At the r2SCAN+rVV10 level, a Te dopant on a Br site (Te(Br)) (5-fold site) in tetragonal Rb₂HfClBr₅ in I4mm (1 in every 20 substituted) shows a total spin moment ms of the cell of 1 μ_B and a largest atomic spin magnetic moment of 0.539 μ_B.

According to GAM, a 2D form of monoclinic PbSnSSe in Pm (1L) (remark: doubtful) has a valence band maximum below the vacuum level of 4.8 eV.